{"formula": "Ba3Zn2Ge4", "case": "(110)-oriented film, about 8 Å thick (on the ordered crystal's own axes), with Hg for the outermost Zn", "xc": "HSE06", "work function φ [eV]": 3.0}
{"formula": "Ta2Nb2C3", "sg": "R-3m", "case": "(10-11) surface, 10.7 Å film", "xc": "PBEsol", "remark": "doubtful: the cells may differ in a second way, such as a distortion that only some of them made, so their differences needn't come from the stated change", "work function φ [eV]": 4.5}
{"formula": "(10-11)-oriented W7Ni6 surface", "sg": "R-3m", "case": "8.1 Å film", "xc": "r2SCAN+rVV10", "work function φ [eV]": 4.7}
{"formula": "HfZrTi2As2", "sg": "I4mm", "case": "(100) surface, 3.7 Å film", "xc": "HISS", "work function φ [eV]": 3.7}
{"formula": "Nb2WMo2S10", "case": "sheet", "xc": "MS-PBEl", "work function φ [eV]": 5.9}
{"formula": "CaScSe2", "sg": "P4/mmm", "case": "(110) surface, 11.2 Å film", "xc": "PBEsol", "work function φ [eV]": 2.7}
{"formula": "(100)-oriented Sc2Au2Zn3 surface", "sg": "C2/m", "case": "4.4 Å film", "xc": "HSE06", "work function φ [eV]": 3.6}
{"formula": "(010)-oriented Sc6IrAg5 surface", "sg": "Cmmm", "case": "14.3 Å film", "xc": "PBEsol", "work function φ [eV]": 3.7}